Computed values

near-interfacial In DB backed by one O and two P in the Al2O3/InP(001) heterostructure (In-terminated substrate), 0.4 Å into the InP from interface 2, the lower cation-terminated (001) face of InP against Al2O3, total charge 0, reaction: In-H + H2O → In-OH + H2 | RPBE (remark: one path at one site in one model; an end point may not be fully relaxed; not checked against measurements) | reverse energy barrier: 1.30 eV
AlCl2 on the mixed aluminum/ruthenium-terminated RuAl (110) surface | rev-vdW-DF2 | sum of net atomic Bader charges over the adsorbate: 0.41 e | ΔΦ upon adsorption (1 adsorbate per 1.01 nm²): 0.54 eV | maximum harmonic vibrational wavenumber of the adsorbate: 510 cm⁻¹